Computed values

According to GGA-PBEsol, a neutral Ca vacancy (site 2 of 2) in Sr2Ca2Au (C2/m) (30-atom cell) (remark: doubtful: a label or description may not fit the structure that was computed) has a D(E) averaged from about 0.4 eV below to about 0.4 eV above E_F of 1.012 states/eV per atom.

According to HSE06 hybrid DFT, the (11-20) surface of Zr2Ni3CuGa2 (P3m1) (8.2 Å film) has a work function Φ of 4.2 eV.

At the HSE06 hybrid DFT level, a Sr-for-K substitution (8-fold site) in orthorhombic K2P3 (Fddd) (1 in 16) shows a computed maximum bandgap in the neighbourhood of the Fermi energy of 1.200 eV and a computed gap between the highest occupied and lowest unoccupied levels of 0.000 eV.

At the r2SCAN meta-GGA level, the (10-11) surface of AgCu2Sn4 (R-3m) (3.7 Å film) shows a surface energy per unit area of 0.5 J/m².

At the HISS level, a sheet of Sn3S5Se (P31m) (2 layers) shows a m_e* of 0.35 m_e.

According to HISS, monoclinic NiGeP3 (Cc) has a computed band gap of 0.0 eV.

At the GGA-PBEsol level, neutral O at an interstitial site in trigonal Al2NiTi (P3m1) (36-atom cell) shows a D(E) averaged from about 0.4 eV below to about 0.4 eV above E_F of 0.661 states/eV per atom.

According to GGA-PBEsol, a (010) film of YPtAg (about 14 Å thick (on the ordered crystal's own axes), with Nd for the outermost Y) has a work function Φ of 2.2 eV.

At the GGA-PBEsol level, a neutral Na interstitial in orthorhombic NpNaCO5 (Pmn2_1) (32-atom cell) shows a computed maximum bandgap in the neighbourhood of the Fermi energy of 0.440 eV and a computed gap between the highest occupied and lowest unoccupied levels of 0.000 eV.

According to HSE06 hybrid DFT, orthorhombic Cd6Pb2Se4TeS3 (Fmm2) has a mean bond length at the S site for 4-fold coordination of 2.667 Å.

At the PET-OMat-S (machine-learned potential) level, a (101) slab of tetragonal PdCoZr4 (P4/mcc) (4.1 Å film) shows a surface energy per unit area of 1.6 J/m².

According to TASK, neutral O at an interstitial site in rhombohedral Sc2PBi (R-3m) (28-atom cell) has a D(E) averaged from about 0.4 eV below to about 0.4 eV above E_F of 0.354 states/eV per atom.

According to DFT-LDA, a (10-10) slab of hexagonal ZnHf2C (P6_3/mmc) (11.2 Å film) (remark: doubtful: it includes the strain energy of another functional's geometry) has a surface energy per unit area of 2.5 J/m².

According to r²SCAN+SOC, a Pb-for-Ru substitution in WC-type RuB (1 in 18) has a substitution energy of 6.3 eV.

According to HSE06 hybrid DFT, a neutral Co-on-Br antisite defect in monoclinic H4CoO2Br2 (C2/m) (27-atom cell) has a computed gap between the highest occupied and lowest unoccupied levels of 2.160 eV, a net spin magnetic moment per cell of 11 μB and a highest spin moment of any atom of 2.626 μB.

At the GGA-PBEsol level, tetragonal MoW2Ge2Si4 (I4mm) shows a formation enthalpy of -0.3 eV/atom.